Computed values

SnGe2SiO8 (space group Imm2), B substituting for Ge (site 2 of 2), 16.7% B | SCAN | largest atomic spin magnetic moment: 0.687 μB
ReTe2 (space group Pa-3), (110) surface, 9.2 Å film | optB86b-vdW | DOS within ~0.2 eV of E<sub>F</sub>: 0.713 states/eV per atom
Hf<sub>4</sub>TiN<sub>5</sub> (space group No. 12), neutral N monovacancy (V<sub>N</sub>) (next to 6 Hf), supercell size: 30 atoms | PBEsol | mean outward displacement of first-shell atoms from the defect site: 0.035 Å | largest displacement of a host atom: 0.042 Å
TaNb<sub>3</sub>S<sub>4</sub>Se<sub>4</sub> (space group No. 156) | r2SCAN+D3(BJ) (remark: doubtful) | DOS within ~0.4 eV of E<sub>F</sub>: 0.661 states/eV per atom
RuCoNiAl (space group No. 216), neutral Ni-on-Co antisite defect (Ni<sub>Co</sub>), supercell size: 32 atoms | PBEsol | mean outward displacement of first-shell atoms from the defect site: 0.001 Å | largest displacement of a host atom: 0.003 Å
RbMg<sub>4</sub>ScAs<sub>4</sub> (space group No. 10), neutral Sc-on-Mg antisite defect (Sc<sub>Mg</sub>) (7-fold site), 30-atom supercell, referenced to the pure elements | SevenNet-0 (machine-learned potential) | defect formation energy: -1.17 eV
LaYO3 (space group P3m1), (11-20) surface, 5.7 Å film | PW91 | IP: 3.64 eV
Co2Si (space group Pnma), (001) surface, 7.0 Å film | PBEsol | magnetic moment per atom: 0.42 μB per atom